MACE-MPA-0 (machine-learned potential) gives Ag6N2O6SeS (R3, rhombohedral) a B0 of 34 GPa.

GFN1-xTB (tight binding) gives SiGe4C (P3m1) (+1.5% uniaxial strain along [1-100]) a minimum optical phonon frequency ω_min at the Γ point (imaginary modes negative) of 47.78 cm^-1.

r2SCAN meta-GGA gives Si3GeO8 (Cc, monoclinic) an average volume per atom of 11.9 A^3/atom.

PET-OMAD-S (machine-learned potential) predicts that B4AlN2As3 (R3m, rhombohedral) has an average volume per atom of 11.6 A^3/atom.